Calculations on an O atom (bonded to 2 In and 1 Ga; 3.72 Å from the defect) at an O vacancy holding one H (charge +1; as H on metal; the missing O was bonded to 2 In, 1 Ga and 1 Zn; nearest metals In at 2.0 Å, Zn at 2.1 Å, Ga at 2.2 Å, In at 2.8 Å and Zn at 3.2 Å) in InGaZnO$_{4}$ in the amorphous state with r2SCAN meta-GGA (remark: such values missed their lab check; a learned potential made the glass) yield a ¹⁷O C_Q of 5.45 MHz and a quadrupole asymmetry parameter η of 0.35.